- Ni1 Pt1 (P4/mmm, no. 123), on the lattice of RuPt: HSEsol (remark: without LO-TO splitting) highest zone-center phonon frequency 193 cm⁻¹
- In3GaP3As (Pm): DFT-HSE06 (remark: without LO-TO splitting) highest zone-center phonon frequency 351 cm⁻¹
- Cd1 Hg1 Te3 Zn1 (Cm, no. 8): PET-OMat-S (machine-learned potential) (remark: without LO-TO splitting) highest zone-center phonon frequency 162 cm⁻¹
- Cu1 Zn2 (P4/nmm, no. 129), -2.4% biaxial strain in the (001) plane: DFT-r2SCAN (remark: without LO-TO splitting) highest zone-center phonon frequency 222 cm⁻¹
- BaSrAuP (F-43m): MACE-MPA-0 (machine-learned potential) (remark: without LO-TO splitting) highest zone-center phonon frequency 133 cm⁻¹
- Al1 C2 Ti5 (P-6m2, no. 187): PET-OMAD-S (machine-learned potential) (remark: without LO-TO splitting) highest zone-center phonon frequency 650 cm⁻¹
- Ni4 Pt1 Zr1 (F-43m, no. 216), at 2.5 GPa: EAM (force field) (remark: without LO-TO splitting) highest zone-center phonon frequency 423 cm⁻¹
- Cu2 Lu1 O2 Sc1 Te2 (P4mm, no. 99): optPBE-vdW (remark: without LO-TO splitting) highest zone-center phonon frequency 502 cm⁻¹
- Nb4 Ta3 (I4/mmm, no. 139), +1.5% biaxial strain in the (110) plane: DFT-r2SCAN (remark: without LO-TO splitting) highest zone-center phonon frequency 200 cm⁻¹
- Ba1 O3 Sr2 (Immm, no. 71): DFT (LDA) (remark: without LO-TO splitting) highest zone-center phonon frequency 357 cm⁻¹
- Mn2 N1 (P6_3/mmc, no. 194), at 6 GPa: DFT-PBEsol (remark: without LO-TO splitting) highest zone-center phonon frequency 628 cm⁻¹
- Fe1 Nb5 (P4/mmm, no. 123), +1.6% biaxial strain in the (001) plane: MACE-MPA-0 (machine-learned potential) (remark: without LO-TO splitting) highest zone-center phonon frequency 223 cm⁻¹
- MgPdCuGa (F-43m): MACE-MPA-0 (machine-learned potential) (remark: without LO-TO splitting) highest zone-center phonon frequency 258 cm⁻¹
- Al1 Nb1 Zn2 (P4/mmm, no. 123): DFT-r2SCAN (remark: without LO-TO splitting) highest zone-center phonon frequency 336 cm⁻¹
- Au6 Cd1 Pd1 (I4/mmm, no. 139): DFT-HSE06 (remark: without LO-TO splitting) highest zone-center phonon frequency 152 cm⁻¹
- Ge1 Sb2 Sc2 Te7 (P-3m1, no. 164), -1% biaxial strain in the (0001) plane: rVV10 (remark: without LO-TO splitting) highest zone-center phonon frequency 228 cm⁻¹
- B1 Cl1 N2 Zn2 (C2/c, no. 15): DFT-PBEsol (remark: without LO-TO splitting) highest zone-center phonon frequency 1684 cm⁻¹
- SrPdAl3 (I4mm): DFT-r2SCAN (remark: without LO-TO splitting) highest zone-center phonon frequency 307 cm⁻¹
- Br2 Cl4 K2 Mo1 (I4/mmm, no. 139): DFT-PBEsol (remark: without LO-TO splitting) highest zone-center phonon frequency 327 cm⁻¹
- Al1 Cs3 H3 Sb3 Sc2 (R3, no. 146): DFT-r2SCAN (remark: without LO-TO splitting) highest zone-center phonon frequency 1632 cm⁻¹
- Ba2 O6 Ta1 Tl1 (Fm-3m, no. 225): PET-OMat-S (machine-learned potential) (remark: without LO-TO splitting) highest zone-center phonon frequency 767 cm⁻¹
- YLaInSn (F-43m), on the lattice of CaLaInSn: DFT-PBEsol (remark: without LO-TO splitting) highest zone-center phonon frequency 115 cm⁻¹
- Co2 La1 N2 Sr1 (P-4m2, no. 115), on the lattice of SrLaRh2N2: DFT-r2SCAN (remark: without LO-TO splitting) highest zone-center phonon frequency 502 cm⁻¹
- Al1 As1 In3 N2 P1 (P1, no. 1), -3% uniaxial strain along [001]: DFT-r2SCAN (remark: without LO-TO splitting) highest zone-center phonon frequency 672 cm⁻¹